Y2ZrInC [P4/mmm], Ag substituting for In, 1 in 6 by PBEsol → substitution energy E_sub 1.55 eV
Hf2PdAl3 [P63/mmc], Sn substituting for Al, 1 in 18 by r2SCAN+rVV10 → substitution energy E_sub 0.67 eV
Al₂Ag₅Au₅ [C2/m, #12], Ni dopant on an Al site (Ni_Al), 1 of 6 replaced by r2SCAN+rVV10 (remark: doubtful) → substitution energy E_sub 0.97 eV
scheelite-type strontium molybdate, Er dopant on a Mo site (Er_Mo), 1 of 4 replaced by PBEsol (remark: doubtful) → substitution energy E_sub 4.44 eV
Cd₃Pb₃S₄Se₂ [Cm, #8], In dopant on a Cd site (In_Cd) (next to 4 S), 1 of 9 replaced by vdW-DF-cx (remark: doubtful: it includes the strain energy of another functional's geometry) → substitution energy E_sub 0.53 eV
GaTiF₆ [R3̄, #148], Co dopant on a Ti site (Co_Ti), 1 of 4 replaced by LDA (remark: doubtful: it includes the strain energy of another functional's geometry) → substitution energy E_sub 4.99 eV
kurgantaite (CaSrH₂B₅O₁₀Cl), Al dopant on a B site (Al_B) (site 5 of 5), 1 of 10 replaced by PBEsol → substitution energy E_sub 0.21 eV
PdIn [Pm-3m], As substituting for In, 1 in 16 by rev-vdW-DF2 (remark: doubtful: it includes the strain energy of another functional's geometry) → substitution energy E_sub 0.55 eV
Ga₄Mn [R3̄m, #166], W dopant on a Mn site (W_Mn), 1 of 6 replaced by HSE06 (remark: doubtful: it includes the strain energy of another functional's geometry) → substitution energy E_sub -0.24 eV
GaZn₃Ca [I4mm, #107], Li dopant on a Ga site (Li_Ga), 1 of 5 replaced by r2SCAN+D3(BJ)-ATM+SOC (remark: doubtful: it includes the strain energy of another functional's geometry) → substitution energy E_sub 1.05 eV
CaRh2 [Fd-3m], Ta substituting for Ca, 1 in 8 by vdW-DF (remark: doubtful: it includes the strain energy of another functional's geometry) → substitution energy E_sub 1.44 eV
ZrSi2 [C2/c], Sn substituting for Zr, 1 in 10 by HSE06 (remark: doubtful: it includes the strain energy of another functional's geometry) → substitution energy E_sub 5.40 eV